DFT results

formula; symmetry; system; functional; remark; ⁷⁵As isotropic hyperfine coupling constant a_iso [MHz]; axial hyperfine interaction parameter b for ⁷⁵As (where A∥ = a + 2b) [MHz]
zinc-blende GaAs; F-43m, #216; Ir dopant on a Ga site, charge +1, spin 1/2, about C3v symmetry, nucleus: As with 1 Ir at 2.40 Å and 3 Ga at 2.48 Å, 2.4 Å from the atom with the most spin; r²SCAN on HSE06 geometries; "sensitive to the k-mesh; rough, as it's sensitive to the k-mesh; the isotropic part lacks core polarization; in a test radical the isotropic part was over 25% off the all-electron value"; 181; 46.9